{"formula": "low-density amorphous InGaZnO4 (5.24 g/cm³)", "case": "O atom (bonded to 1 In, 1 Ga and 1 Zn; 3.68 Å from the defect) at interstitial H (charge -1; as a hydroxyl; nearest metals Zn at 2.5 Å, In at 2.7 Å, Zn at 2.7 Å, Ga at 3.0 Å and Zn at 3.2 Å)", "xc": "LAK on r²SCAN geometries", "remark": "such values missed their lab check; a learned potential made the glass; metals trap two of the electrons, and in HSE06 such forms are almost never as stable as charge +1; includes a lasting rearrangement of the glass", "¹⁷O C_Q [MHz]": 4.51}